First-principles data

EAM (force field) run on PdCoPt6Fe8 (P-1, No. 2) finished: bulk modulus = 199 GPa
r2SCAN+rVV10 run on RbKMgH4 (I4mm), (100) surface, 8.1 Å film finished: ionization energy = 3.62 eV
hybrid DFT (HSE06) run on YLi2O6I (R-3, No. 148) finished: calculated band gap = 5.10 eV
DFT-PBEsol run on IrZrHf2N (Cmcm, No. 63), Pb-for-Ir substitution (Pb_{Ir}), 1 in 6 finished: substitution energy = 2.34 eV
r2SCAN+rVV10 run on SnCdS2 (P4/mmm, No. 123), neutral antisite S on the Sn sublattice (S_{Sn}), 32-atom cell finished: density of states within about 0.4 eV of the Fermi level = 0.204 states/eV per atom
hybrid DFT (HSE06) run on Ag3Pt(311) (Pm-3m, No. 221), 3.6 Å film (remark: doubtful) finished: density of states within about 0.2 eV of the Fermi level = 0.269 states/eV per atom
DFT-PBEsol run on Cd7Se2Te5 (R3m, No. 160), neutral interstitial H (H_{i}), 42-atom cell (remark: doubtful: the moment doesn't fit the electron count, so bands are partly filled on this k-mesh) finished: net spin moment of the cell = 0.556 μB, largest spin moment on one atom = 0.037 μB
hybrid DFT (HSE06) run on Al7Ag2Y3 (C2/m, No. 12), Sn-for-Al substitution (Sn_{Al}) (6-fold site), 1 in 21 finished: density of states within about 0.4 eV of the Fermi level = 0.267 states/eV per atom
rVV10 run on BiSb2GaTe6 (P1, No. 1) (remark: doubtful: the cell's symmetry or starting geometry may have kept it from a lower structure) finished: lattice constant a = 4.332 Å, lattice constant b = 7.543 Å, lattice constant c = 10.51 Å
DFT-PBEsol run on Co3InAu2Ni10 (Pmmm, No. 47) finished: net moment = 0.65 μB/atom
HSE12s run on γ′-gallium(II) selenide, isolated sheet, 1 layer finished: calculated smallest direct gap = 2.997 eV; vs lab value: bulk GaSe (phase not stated): smallest direct gap = 2.11 eV (77 K, at zone centre, electroreflectance)
hybrid DFT (HSE06) run on CuCs2Fr2Br3 (Cmmm, No. 65) finished: mean electron mass = 0.53 m_e